Ge4SeS3 [P-1], Li on Ge's site, an ordered alloy, on the 2i site with 3 S neighbours at a mean 2.44 Å | HSE06 hybrid DFT | Li–S nearest-neighbour bond length for charge -1: 2.40 Å | off-center displacement of Li (charge state -1): 0.29 Å